DFT results

Crystal & Symmetry & System & Method & net spin moment [Bohr magnetons per atom] \\
\hline
InAsCrO6 & P312 & - & r²SCAN & 0.2 \\
rhombohedral CuCo & R-3m, no. 166 & (11-20)-oriented surface, 4.9 Å film & GGA-PBE & 0.9 \\
B2 CoFe & Pm-3m, no. 221 & (110)-oriented surface, 8.0 Å film & LDA & 2.3 \\
cubic Fe3Pd & Fm-3m, no. 225 & (110)-oriented surface, 8.3 Å film & GGA-PBEsol & 2.2 \\